Simulation summary

PBE+D3(BJ) run on aluminum nitride in F-43m, No. 216, (110) face, film thickness 9.2 Å (remark: doubtful: it includes the strain energy of another functional's geometry) finished: surface energy σ = 2.78 J m⁻²